DFT results

r2SCAN meta-GGA predicts that SnIF (P21) has a compression modulus of 10 GPa. r²SCAN+rVV10 predicts that CdAl2Te4 (Pmm2) has a ΔEf of -0.5 eV per atom. r2SCAN meta-GGA gives Ti3O2NF3 (Cmmm) a total magnetic moment per atom of 0.0 Bohr magnetons per atom. r2SCAN meta-GGA predicts that Zr3B4N (P-6m2) has an average volume per atom of 11 A^3/atom. r²SCAN+rVV10 predicts that barium cerium telluride (Ba3CeTe7) (Imm2) has a compression modulus of 33 GPa. When Bi2S3 (bismuthinite, Pnma) is measured, the formation enthalpy is -143.1 kJ/mol. r²SCAN+rVV10 predicts that Bi2S3 (P63mc) has a ΔEf of -0.4 eV per atom. r2SCAN meta-GGA predicts that the (100) facet of lithium tantalum nitride (LiTaN2) (I-42d) has a surface energy γ of 1.7 J/m^2. r2SCAN meta-GGA predicts that magnesium titanium oxide (Mg3Ti9O16) (Pm) (remark: the magnetic order is undecided) has a total magnetic moment per atom of 0.1 Bohr magnetons per atom.